DFT results

Formula; Space group; System; Method; Remark; Work function [eV]
(110)-oriented AlIrMgRh surface; F-43m, No. 216; 6.4 Å film; DFT-r2SCAN; -; 4.52
(010)-oriented Mo2NbTa surface; Cmm2, No. 35; 4.6 Å film; r²SCAN+SOC; -; 4.57
Ni2SbSn; -; (010)-oriented film, about 10 Å thick (on the ordered crystal's own axes), with Ge for the outermost Sn; DFT-PBEsol; -; 4.56
(100)-oriented Al2Rh2Sr surface; P4/nmm, No. 129; 6.5 Å film; DFT (LDA); -; 3.51
(001)-oriented AsPd2Se surface; P2_1/c, No. 14; 8.5 Å film; AM05; -; 4.87
(101)-oriented IrTa4 surface; I4/m, No. 87; 9.0 Å film; vdW-DF2; -; 3.32
(010)-oriented SiZnZr2 surface; Amm2, No. 38; 9.5 Å film; r²SCAN+D3(BJ); -; 3.81
HfS3Se3Zr2; -; neutral S vacancy (next to 1 Hf and 2 Zr) in a sheet, 27-atom cell; DFT (LDA); doubtful; 5.27